Simulation summary

an O vacancy with added H and OH near the interface of GeO2 on Ge(001) (0.4 Å into the a-GeO2 from interface 1) was studied in HISS (remark: one site in one model; one charge is only metastable; a lower structure may be missing; the same calculation in HSE06 missed its lab check), where its Et − Ev (+2/+1), Ge equals 1.19 eV and its Et − Ev (+1/0), Ge equals -1.04 eV.